Within r²SCAN, Sn at the Σ5 (001) twist grain boundary in fcc Rh (most stable site, one solute atom per 0.72 nm²) is found to have a distance between the tin solute and its closest rhodium neighbor of 2.78 Å, a Bader charge of the Sn solute of 0.83 e and a Voronoi volume of the Sn solute of 16.0 Å3.